DFT results

Crystal  Space group  System  Method  Result
hexagonal Sc6PtTe2  P-62m  -  HSE06 hybrid DFT  density of states within about 0.2 eV of the Fermi level 0.844 states/eV per atom
monoclinic EuGa  C2/m  (001) face, 15.7 Å slab  HISS  density of states within about 0.2 eV of the Fermi level 0.468 states/eV per atom; spin polarisation near the Fermi level -2.25 %; largest spin moment on one atom 7.046 μB